Simulation summary

1. t-ZrO$_{2}$:Al (P42/nmc) with 6.25% Al on the cation sublattice and 1.56% charge-compensating V_O on the O sublattice, epitaxially strained to the (001) plane of the polar phase at -2% biaxial strain, in its own lowest-energy orientation, single Zr$_{30}$Al$_{2}$O$_{63}$ SQS: r²SCAN+rVV10 effective coordination number of Al 4.0, average length of bonds to Al 1.818 angstrom, effective coordination number of Zr 6.7, average length of bonds to Zr 2.139 angstrom, effective coordination number of O 3.2, average length of bonds to O 2.111 angstrom
2. wz-AlN:Mg,Ta with 25% Mg and 12.5% Ta as percentages of all cation sites, (0001) layer biaxially strained by 0%, one Al$_{30}$Mg$_{12}$Ta$_{6}$N$_{48}$ quasirandom cell, no configurational averaging: r²SCAN+rVV10 effective coordination number of Al 3.9, average length of bonds to Al 1.897 angstrom, effective coordination number of Ta 3.9, average length of bonds to Ta 1.947 angstrom, effective coordination number of Mg 3.9, average length of bonds to Mg 2.042 angstrom
3. rock-salt phase of AlN containing 8.33 at.% Hf (cation basis) and 8.33 at.% C (anion basis), unstressed, disorder represented by a single Al$_{44}$Hf$_{4}$C$_{4}$N$_{44}$ quasirandom cell: r²SCAN+rVV10 effective coordination number of Al 5.9, average length of bonds to Al 2.042 angstrom, effective coordination number of Hf 6.0, average length of bonds to Hf 2.154 angstrom, effective coordination number of N 5.9, average length of bonds to N 2.047 angstrom
4. h-BN-like AlN with 16.7% Er substitution on the cation sublattice, layers constrained to be planar, unstressed, disorder represented by a single Al$_{40}$Er$_{8}$N$_{48}$ quasirandom cell: r²SCAN+rVV10 effective coordination number of Al 4.3, average length of bonds to Al 1.958 angstrom, effective coordination number of Er 4.9, average length of bonds to Er 2.202 angstrom, effective coordination number of N 4.2, average length of bonds to N 1.980 angstrom
5. wz-AlN with a cation-site Dy concentration of 16.7%, unstressed, disorder represented by a single Al$_{40}$Dy$_{8}$N$_{48}$ quasirandom cell: r²SCAN+rVV10 effective coordination number of Al 4.0, average length of bonds to Al 1.907 angstrom, effective coordination number of Dy 4.0, average length of bonds to Dy 2.212 angstrom, effective coordination number of N 3.7, average length of bonds to N 1.924 angstrom
6. cubic rocksalt (B1) Al$_{0.75}$Sc$_{0.25}$N with 2.08% yttrium substitution on the cation sublattice, unstressed, disorder represented by a single Al$_{35}$Sc$_{12}$YN$_{48}$ quasirandom cell: r²SCAN+rVV10 effective coordination number of Al 5.8, average length of bonds to Al 2.061 angstrom, effective coordination number of Sc 5.9, average length of bonds to Sc 2.158 angstrom, effective coordination number of Y 5.9, average length of bonds to Y 2.220 angstrom
7. zb-AlN:Sc with Sc on 29.2% of cation sites, unstressed, disorder represented by a single Al$_{34}$Sc$_{14}$N$_{48}$ quasirandom cell: r²SCAN+rVV10 effective coordination number of Al 4.0, average length of bonds to Al 1.910 angstrom, effective coordination number of Sc 4.0, average length of bonds to Sc 2.067 angstrom, effective coordination number of N 3.8, average length of bonds to N 1.942 angstrom
8. layered hexagonal AlN co-doped with 25 cat% Mg and 12.5 cat% Ta, held flat, unstressed, disorder represented by a single Al$_{30}$Mg$_{12}$Ta$_{6}$N$_{48}$ quasirandom cell: r²SCAN+rVV10 effective coordination number of Al 4.5, average length of bonds to Al 1.962 angstrom, effective coordination number of Ta 4.7, average length of bonds to Ta 2.004 angstrom, effective coordination number of Mg 4.8, average length of bonds to Mg 2.083 angstrom
9. wz-Al$_{0.67}$Sc$_{0.33}$N:Mg,Si with 8.33% Mg and 8.33% Si as percentages of all cation sites, unstressed, disorder represented by a single Al$_{24}$Sc$_{16}$Si$_{4}$Mg$_{4}$N$_{48}$ quasirandom cell: r²SCAN+rVV10 effective coordination number of Al 3.9, average length of bonds to Al 1.903 angstrom, effective coordination number of Sc 3.9, average length of bonds to Sc 2.072 angstrom, effective coordination number of Si 3.9, average length of bonds to Si 1.785 angstrom
10. P21/c Hf$_{0.5}$Zr$_{0.5}$O$_{2}$ with 3.12% of the cations replaced by Al and 3.12% by Ta, unstressed, disorder represented by a single Hf$_{15}$Zr$_{15}$AlTaO$_{64}$ quasirandom cell: r²SCAN+rVV10 effective coordination number of Al 5.6, average length of bonds to Al 1.966 angstrom, effective coordination number of Hf 6.7, average length of bonds to Hf 2.127 angstrom, effective coordination number of Zr 6.7, average length of bonds to Zr 2.134 angstrom
11. tetragonal (P42/nmc) HfO2 with Al on 6.25% of the cation sites and compensating vacancies on 1.56% of the O sites, clamped to the polar phase's (001) plane at +3% biaxial strain, in its own lowest orientation, one quasi-random Hf30Al2O63 cell: r²SCAN+rVV10 (remark: the tetragonal cell is distorted, and is tetragonal only on average) effective coordination number of Al 4.3, average length of bonds to Al 1.835 angstrom, effective coordination number of Hf 6.0, average length of bonds to Hf 2.118 angstrom, effective coordination number of O 3.0, average length of bonds to O 2.096 angstrom
12. cubic rocksalt (B1) AlN with 12.5% boron substitution on the cation sublattice, unstressed, disorder represented by a single Al$_{42}$B$_{6}$N$_{48}$ quasirandom cell: r²SCAN+rVV10 effective coordination number of Al 5.6, average length of bonds to Al 2.007 angstrom, effective coordination number of B 3.0, average length of bonds to B 1.492 angstrom, effective coordination number of N 4.0, average length of bonds to N 1.830 angstrom